DFT results

the reaction HCl* + O* → OH* + Cl* on Al-terminated Al3Ti(110) by rev-vdW-DF2 (remark: not checked against measurements) → reaction energy relative to isolated adsorbed species, without coadsorbate interactions -0.60 eV
a-SiO2 (4.1 OH/nm²), reaction O-H* + Ru(tmm)(CO)3 → O-Ru(CO)3(tmm·H)* (Ru(tmm)(CO)3 = tricarbonyl(trimethylenemethane)ruthenium) at a full inhibitor layer of (3-aminopropyl)triethoxysilane (bound by APTES + H* → SiC7H18NO2* + C2H6O; 1.4 per nm²), slab cell with a surface area of 1.45 nm² by optB88-vdW//r2SCAN+rVV10 (remark: not checked against measurements; one patch of a glass that a learned potential made; the slab has a lower form) → adsorbed-product state energy with respect to the isolated reactants 0.08 eV
clean (0001) facet of Ru, reaction [C2F3O2]* + Ru(tmm)(CO)3 → [C2F3O2]Ru(tmm)(CO)2* + CO (Ru(tmm)(CO)3 = tricarbonyl(trimethylenemethane)ruthenium) at a full inhibitor layer of CF3COOH (bound by CF3COOH → C2O2F3* + ½ H2; 6.3 per nm²), less one molecule per cell,, slab cell with a surface area of 1.57 nm² by optB88-vdW//r2SCAN+rVV10 (remark: not checked against measurements) → adsorbed-product state energy with respect to the isolated reactants 2.03 eV
reaction Ti(CH3)2Cp2* → Ti(CH3)2(Cp)* + (Cp)* on Si-terminated C54-TiSi2(111) by r2SCAN+rVV10//rev-vdW-DF2 (remark: this method puts whole depositions too far uphill; the surface itself rearranges) → reaction energy relative to isolated adsorbed species, without coadsorbate interactions 0.04 eV
hydroxylated wurtzite ZnO(0001), with 5.6 bridging OH per nm², reaction O-H* + Sn(OMe)4 → O-Sn(OMe)3* + MeOH (first ligand exchange), 1.08 nm² cell by RPBE//r2SCAN+rVV10 (remark: not checked against measurements; the polar slab has an unscreened field) → overall reaction energy, from separated reactants to separated products -0.80 eV, energy of reaction from isolated reactants to isolated products, at the best site identified -0.59 eV, reaction energy to the adsorbed product state, referenced to the separated reactants, before desorption -0.91 eV, energy of desorption of the gaseous product 0.11 eV
bare Cu(111), reaction [C12H28NSi]* + Hf(NMe2)4 → NMe2* + [C12H28NSi]Hf(NMe2)3* (Hf(NMe2)4 = tetrakis(dimethylamido)hafnium) at a full inhibitor layer of (dimethylamino)dimethyl(octyl)silane (bound by SiMe2(nOct)(NMe2) → SiC12H28N* + ½ H2; 1.3 per nm²), 1.48 nm² cell by rev-vdW-DF2//r2SCAN+rVV10 (remark: not checked against measurements) → adsorbed-product state energy with respect to the isolated reactants 0.53 eV
reaction Ni(EtCp)2* → Ni(cyclo[C(CHCH3)CHCHCHCH])(EtCp)* + H* on Si-terminated NiSi2(111) by r2SCAN+rVV10//rev-vdW-DF2 (remark: this method puts whole depositions too far uphill) → reaction energy relative to isolated adsorbed species, without coadsorbate interactions -0.42 eV
Mo(110) at a terrace loading of 3.6 Cl/nm², etch step *MoCl2 + *Cl → MoCl3(g) (the Mo is an adatom, and takes Cl from the terrace), A = 1.12 nm² per surface cell by RPBE//r2SCAN+rVV10 (remark: not checked against measurements; other bonds change too; the open-shell product is less sure) → reaction energy to the separated products 4.11 eV, ΔE_des of the gaseous product 2.87 eV, product desorption energy, starting from its lowest-energy adsorption mode found 3.02 eV
the reaction SiFCH3* → SiCH3* + F* on W(110) by RPBE//rev-vdW-DF2 (remark: not checked against measurements) → reaction energy relative to isolated adsorbed species, without coadsorbate interactions -0.48 eV
a-TiO2 (4.1 OH/nm²), reaction MoCl5 → MoCl4* + Cl* (with one of the surface's O pulled off it and onto the Mo), slab cell with a surface area of 1.46 nm² by rev-vdW-DF2//r2SCAN+rVV10 (remark: not checked against measurements; one patch of a glass that a learned potential made; other bonds change too) → adsorbed-product state energy with respect to the isolated reactants -1.75 eV
hydroxylated beta-Ga2O3 (010) surface with 5.8 terminal and 5.8 bridging OH groups per square nanometre, reaction O-H* + ZrCl4 → O-ZrCl3* + HCl (first ligand exchange), lateral cell area of 1.37 nm² by ωB97M-V//r2SCAN+rVV10 (remark: not checked against measurements; other bonds change too) → overall reaction energy, from separated reactants to separated products -1.61 eV, reaction energy to the adsorbed product state, referenced to the separated reactants, before desorption -2.02 eV, energy of desorption of the gaseous product 0.41 eV
hydroxylated α-Al2O3(0001) surface (15.3 bridging OH nm⁻²), reaction O-H* + Si2Cl6 → O-Si(SiCl3)Cl2* + HCl (first ligand exchange; SiCl3 = trichlorosilyl), lateral cell area of 1.37 nm² by HSE06-D3(BJ)//r2SCAN+rVV10 (remark: not checked against measurements; other bonds change too) → overall reaction energy, from separated reactants to separated products -0.79 eV, reaction energy to the adsorbed product state, referenced to the separated reactants, before desorption -1.52 eV, energy of desorption of the gaseous product 0.73 eV
bond-breaking step that turns adsorbed CH3O into adsorbed CH3 plus oxygen adatom on Al/Rh-terminated RhAl(110) by rev-vdW-DF2 (remark: not checked against measurements) → reaction energy relative to isolated adsorbed species, without coadsorbate interactions -0.29 eV
amorphous Si3N4 with 4.3 NH2 and 4.3 NH per nm², etch step (*N)3Si(OH) + H2O(g) → (*N)2Si(OH)2 + *NH (H2O breaking the Si-N back bond, with a neighbouring group of the surface as the proton's relay), at the Si that starts bonded to O at 1.65, N at 1.74, N at 1.75 and N at 1.77 Å, whose 1.75 Å bond breaks, 1.16 nm² cell by r2SCAN+rVV10 (remark: not checked against measurements; its edge-sharing tetrahedra may be unusually reactive; one patch of a glass that a learned potential made; one site of one small amorphous model; the surface is metastable, as it has a lower form) → reaction energy from separated reactants to product -0.72 eV
surface reaction SiI3OC(CH3)(CHC(CH3)(O))(ads) → SiI2OC(CH3)(CHC(CH3)(O))(ads) + I(ads) on PtSi(011) with Si termination (b < a < c setting) by RPBE//rev-vdW-DF2 (remark: not checked against measurements; a lower, chelated state may have been missed) → reaction energy relative to isolated adsorbed species, without coadsorbate interactions -1.41 eV
decomposition of surface-bound Mo(PF3) to Mo* and PF3* on Si-terminated Mo3Si (110) by rev-vdW-DF2 (remark: this method puts whole depositions too far uphill) → reaction energy relative to isolated adsorbed species, without coadsorbate interactions -0.04 eV